Computed values

| compound | space group | case | functional | remark | defect formation energy [eV] |
|---|---|---|---|---|---|
| triclinic In6AlAs5Sb2 | #1 | neutral vacant As site (Va_As) (site 5 of 5), 28-atom cell, μi = μi(pure element) | PET-MAD-S 1.6 (machine-learned potential) | - | 2.43 |
| K2TiRuO6 | Fm-3m | neutral B interstitial, 40-atom cell, from the pure elements | PBEsol | doubtful | -2.94 |
| Zr8Al2C3N3 | P-3m1 | neutral Al vacancy, 48-atom cell, from the pure elements | vdW-DF-C09 | doubtful: it includes the strain energy of another functional's geometry | 3.20 |
| orthorhombic IrNi3Si2 | #26 | neutral vacant Ir site (Va_Ir), 24-atom cell, μi = μi(pure element) | vdW-DF3-opt1 | doubtful: it includes the strain energy of another functional's geometry | 1.28 |
| rhombohedral Ca3TaO6 | #148 | neutral vacant Ta site (Va_Ta) (site 2 of 2), 40-atom cell, μi = μi(pure element) | HSE06 | doubtful: it includes the strain energy of another functional's geometry | 9.61 |
| Sc2SiS | Cmcm | neutral Sc vacancy (7-fold site), 32-atom cell, from the pure elements | HSE06 | doubtful: it includes the strain energy of another functional's geometry | 2.99 |
| tetragonal ordered SrGa0.5Al3.5 | #115 | neutral Al on the Ga site (Al_Ga), 40-atom cell, μi = μi(pure element) | HSE06 | doubtful: it includes the strain energy of another functional's geometry | 0.19 |
| triclinic Pb4Cd3S5Te2 | #1 | neutral vacant Cd site (Va_Cd) (site 3 of 3), 28-atom cell, μi = μi(pure element) | HSE06 | doubtful: it includes the strain energy of another functional's geometry | 2.34 |
| tetragonal Zn4S2SeTe | #82 | neutral S on the Se site (S_Se), 32-atom cell, μi = μi(pure element) | HSE06 | doubtful: it includes the strain energy of another functional's geometry | -0.09 |
| tetragonal Ba8Bi5Se | #82 | neutral He interstitial defect (He_i), 28-atom cell, μi = μi(pure element) | LDA | doubtful: it includes the strain energy of another functional's geometry | 0.35 |
| trigonal CaPtGe | #157 | neutral vacant Pt site (Va_Pt) (next to 3 Ca and 6 Ge), 27-atom cell, μi = μi(pure element) | optB88-vdW | doubtful: it includes the strain energy of another functional's geometry | 2.20 |
| trigonal Cd7ZnS6Se2 | #156 | neutral vacant Se site (Va_Se) (next to 4 Cd), 48-atom cell, μi = μi(pure element) | PBEsol+D3(BJ) | doubtful: it includes the strain energy of another functional's geometry | 3.00 |
| tetragonal Mn2AgSnSe4 | #121 | neutral vacant Sn site (Va_Sn), 32-atom cell, μi = μi(pure element) | r2SCAN | doubtful: it includes the strain energy of another functional's geometry | -0.50 |
| monoclinic InGa2P2Sb | #8 | neutral vacant P site (Va_P) (next to 3 Ga and 1 In), 36-atom cell, μi = μi(pure element) | r2SCAN+D3(BJ) | doubtful | 3.00 |
| WTiSn2S8 | C2/m | neutral H interstitial, 24-atom cell, from the pure elements | PET-OMAD-S (machine-learned potential) | - | 2.29 |
| tetragonal Ga2AlP3 | #115 | neutral Al on the Ga site (Al_Ga) (site 2 of 3), 48-atom cell, μi = μi(pure element) | HSE06 | doubtful: it includes the strain energy of another functional's geometry | -0.45 |
| triclinic Sr3Zn8Ga3 | #2 | neutral vacant Zn site (Va_Zn) (8-fold site), 28-atom cell, μi = μi(pure element) | HSE06 | doubtful: it includes the strain energy of another functional's geometry | 0.94 |
| tetragonal HfPt2Si2 | #139 | neutral vacant Hf site (Va_Hf), 25-atom cell, μi = μi(pure element) | PET-OMat-S (machine-learned potential) | doubtful: it relaxed to a cell whose proportions differ from the given one's by over 8% | 2.14 |
| monoclinic La5YSb6 | #12 | neutral Sb self-interstitial (Sb_i), 36-atom cell, μi = μi(pure element) | MACE-MPA-0 (machine-learned potential) | - | 2.11 |
| cubic VRu2Zn | #225 | neutral Ru on the Zn site (Ru_Zn), 32-atom cell, μi = μi(pure element) | r2SCAN | - | 0.96 |
| hexagonal Ta2NbMoSe8 | #187 | neutral vacant Se site (Va_Se) (site 1 of 4), 36-atom cell, μi = μi(pure element) | r2SCAN | doubtful: it includes the strain energy of another functional's geometry | 3.30 |
| orthorhombic germanium dioxide | #46 | neutral vacant O site (Va_O) (site 2 of 3), in the germanium-rich limit, using a cell of 36 atoms | PET-OMat-S+D3(BJ) (machine-learned potential) | - | 0.88 |
| CsCu4Se3 | P4/mmm | neutral Se vacancy (4-fold site), 32-atom cell, from the pure elements | rev-vdW-DF2 | doubtful: it includes the strain energy of another functional's geometry | 2.19 |
| trigonal Sn2Ge2S3Se5 | #156 | neutral S on the Sn site (S_Sn) (next to 3 S and 3 Se), 36-atom cell, μi = μi(pure element) | rVV10 | - | 1.93 |
| trigonal InAlPSb | #156 | neutral Al self-interstitial (Al_i), 36-atom cell, μi = μi(pure element) | PBEsol | - | 1.38 |
| trigonal PdNi5PtGe4 | #156 | neutral Pt on the Ge site (Pt_Ge) (7-fold site), 33-atom cell, μi = μi(pure element) | BEEF-vdW | doubtful: it includes the strain energy of another functional's geometry | 1.30 |
| hexagonal Sc3O | #182 | neutral C interstitial defect (C_i), in the oxygen-rich limit, using a cell of 24 atoms | mBEEF | doubtful: it includes the strain energy of another functional's geometry | -1.30 |
| tetragonal MnCu2Ga | #123 | neutral Cu on the Mn site (Cu_Mn), 32-atom cell, μi = μi(pure element) | MACE-MPA-0 (machine-learned potential) | - | -0.03 |
| tetragonal Ca2Ir4Ga3Sn | #115 | neutral Ga self-interstitial (Ga_i), 30-atom cell, μi = μi(pure element) | PBEsol | - | 0.61 |
| rhombohedral Ga6AlPAs6 | #160 | neutral Cu interstitial defect (Cu_i), 42-atom cell, μi = μi(pure element) | MACE-MPA-0 (machine-learned potential) | - | 1.33 |
| tetragonal NbPt6Sn | #123 | neutral Pt on the Nb site (Pt_Nb), 32-atom cell, μi = μi(pure element) | r2SCAN | - | 1.88 |
| trigonal ordered GeS0.5Se0.5 | #156 | neutral vacant Se site (Va_Se) (site 3 of 3), 48-atom cell, μi = μi(pure element) | r2SCAN | doubtful: it includes the strain energy of another functional's geometry | 2.22 |